{"compound": "Hf2Ta4Ga3C3", "space_group": "No. 15", "method": "r2SCAN meta-GGA", "orbital-resolved DOS at EF for Hf 5d (eV⁻¹ per Hf atom)": 0.32, "orbital-resolved DOS at EF for Ta 5d (eV⁻¹ per Ta atom)": 0.44, "orbital-resolved DOS at EF for Ga 4s (eV⁻¹ per Ga atom)": 0.010, "orbital-resolved DOS at EF for Ga 4p (eV⁻¹ per Ga atom)": 0.13, "orbital-resolved DOS at EF for C 2p (eV⁻¹ per C atom)": 0.055}
{"compound": "YZrF7", "space_group": "No. 4", "method": "r2SCAN meta-GGA", "mean net atomic charge of Y from Bader analysis [e]": 2.45, "mean net atomic charge of Zr from Bader analysis [e]": 2.91, "mean net atomic charge of F from Bader analysis [e]": -0.77}
{"compound": "Hg2InCl", "space_group": "No. 63", "method": "r2SCAN+rVV10", "plasma frequency [eV]": 3.03, "√⟨v_F²⟩ [×10⁵ m/s]": 8.83, "bulk resistivity × electron mean free path [×10⁻¹⁶ Ω m²]": 51.9, "smallest principal plasma frequency [eV]": 0.98, "largest intraband plasma frequency [eV]": 3.89, "ρλ product along the best axis [×10⁻¹⁶ Ω m²]": 33.2}
{"compound": "tetragonal zirconium trialuminide", "method": "r2SCAN meta-GGA", "unscreened free-electron (Drude) plasma energy [eV]": 4.44, "minimum principal-axis bare plasma energy ħω_p,min [eV]": 3.52, "lowest plasmon energy ħω_pl [eV]": 16.47, "solar absorptivity of the opaque material [%]": 44, "VLT (10 nm film) [%]": 16, "width of the photon-energy range with hyperbolic dispersion [eV]": 0.00}